First-principles data

| Crystal | Symmetry | Functional | Remark | Mixing enthalpy with respect to P3m1 GaAlNAs and P3m1 GaBNAs [meV per atom] |
|---|---|---|---|---|
| Ga4AlB3N4As4 | P3m1 | WC | doubtful: it includes the strain energy of another functional's geometry | 46.45 |